Calculated properties

Compound & Symmetry & System & measured & Theory & Remark & Formation energy [eV per atom] \\
\hline
Au3Ag4In5 & Cm & - & - & DFT (r2SCAN) & - & -0.1 \\
3R-NbS2 & - & freestanding sheet, 1L & - & r2SCAN+D3(BJ) & - & -1.2 \\
ordered In0.25Ga0.75Sb & P-43m & - & - & DFT (r2SCAN) & - & -0.2 \\
ordered Cd0.5Zn0.5Te & P3m1 & - & - & DFT-PBE & - & -0.4 \\
Zn6Se3Te2S & P1 & - & - & PBE+D3(BJ) & doubtful: it includes the strain energy of another functional's geometry & -0.4 \\
NaLiNb2O6 & R3 & - & - & DFT (r2SCAN) & - & -2.7 \\
Na2TaNbO6 & R3 & - & - & SevenNet-0 (machine-learned potential) & - & -2.6 \\
InGaPSb & Cm & - & - & DFT-PBEsol & - & -0.1 \\
LiH & Fm-3m & - & formation enthalpy = -90.54 kJ/mol, or -0.4692 eV/atom (298.15 K) & DFT-PBE & - & -0.4 \\
CuAlHfTiO6 & R3 & - & - & BLYP & - & -2.8 \\
Cu4BiAs3S4 & Pm & - & - & DFT (LDA) & doubtful: it includes the strain energy of another functional's geometry & -0.2 \\
Hf3As2S3 & P-62m & - & - & DFT (r2SCAN) & doubtful: it includes the strain energy of another functional's geometry & -1.3 \\
YScIn2N4 & Cm & - & - & DFT-PBEsol & - & -0.9 \\
TiWO5 & Pmn21 & - & - & revPBE & doubtful: it includes the strain energy of another functional's geometry & -2.3 \\
Cd2ZnTe3 & Cmc2_1 & - & - & MACE-MPA-0 (machine-learned potential) & - & -0.5 \\
BaSrHfZrO6 & Cm & - & - & DFT-PBEsol & - & -3.5 \\
In6Al2P6SbAs & Cm & - & - & LAK & doubtful: it includes the strain energy of another functional's geometry & -0.5 \\
AuGaGeTe4 & I-4 & - & - & DFT-PBE & - & -0.2 \\
cinnabar-type CdTe & P3_221 & - & CdTe (zincblende, F-43m): formation enthalpy = -0.479 eV/atom & DFT-PBEsol & doubtful: it includes the strain energy of another functional's geometry & -0.2 \\
Co5Cu & Cm & - & - & rSCAN & doubtful: it includes the strain energy of another functional's geometry & 0.1 \\
In2NAs & P3m1 & - & - & DFT-PBEsol & - & 0.1 \\
ordered Hf0.5Zr0.5N & P-6m2 & - & - & DFT (LDA) & doubtful: it includes the strain energy of another functional's geometry & -2.4 \\
wurtzite Si0.5Ge0.5 & - & - & - & rev-vdW-DF2 & - & 0.1 \\
NiCuSb2 & P-3m1 & - & - & DFT-PBEsol & - & -0.2 \\